compound	symmetry	system	method	remark	result
WCo8	I4/mmm	-	PBEsol	-	ΔE_f 0.0 eV per atom
Hf2Pd3Ag	No. 99	-	LAK	-	D(E) averaged from about 0.2 eV below to about 0.2 eV above E_F 0.320 states/eV per atom
Ca2BiScS5	Cmc21	at 6 GPa	PET-OMat-S (machine-learned potential)	-	cell volume per atom 21 Å^3/atom
V2MoTe6	No. 187	-	rev-vdW-DF2	-	largest local magnetic moment (spin contribution) 0.891 μ_B
ZrHf4Co	P4/mmm	-1.2% uniaxial strain along [001]	SCAN+rVV10	-	D(E) averaged from about 0.2 eV below to about 0.2 eV above E_F 1.064 states/eV per atom
Ba2IrAu	No. 160	-	r²SCAN	-	a-axis length 4.597 Å; cell length c 25.45 Å; density 7.101 g/cm³; mean nearest-neighbor separation 2.999 Å; shortest Au–neighbor distance in the first coordination shell 2.654 Å; maximum distance from Au to its first-shell neighbors 2.654 Å
C4H9PO4S	No. 7	-	r²SCAN+D3(BJ)	-	ΔE_f -0.5 eV per atom
Ti5Ge2Si3	No. 10	external pressure of 1.5 GPa	PBEsol	-	cell volume per atom 14 Å^3/atom
Ga3Al3N4P2	P3m1	-	LDA	-	D(E) averaged from about 0.4 eV below to about 0.4 eV above E_F 0.062 states/eV per atom
NbW3S3Se5	No. 156	-	r²SCAN+D3(BJ)	-	cell volume per atom 20 Å^3/atom
Sc2FeIn	No. 123	-	HSE06	doubtful: it includes the strain energy of another functional's geometry	ΔE_f -0.1 eV per atom
TlNO2	No. 152	biaxially strained by +1.2% in the (0001) plane	HSE06	-	cell volume per atom 18 Å^3/atom